Calculated properties

Cs2AgAuS2 [P-6m2] | vdW-DF3-opt1 | lowest optical-branch frequency at the BZ center (negative for an imaginary mode) 38.18 cm-1
PtNi<sub>3</sub>Ge<sub>2</sub> [P4mm] | PET-OMat-S (machine-learned potential) | lowest optical-branch frequency at the BZ center (negative for an imaginary mode) 73.89 cm-1
C<sub>7</sub>H<sub>4</sub>Cl<sub>2</sub>Se [P2<sub>1</sub>/m] | r2SCAN+D3(BJ)-ATM | lowest optical-branch frequency at the BZ center (negative for an imaginary mode) 30.43 cm-1
InGaSe2 [P4/mmm] | PET-OMat-S (machine-learned potential) | lowest optical-branch frequency at the BZ center (negative for an imaginary mode) 44.42 cm-1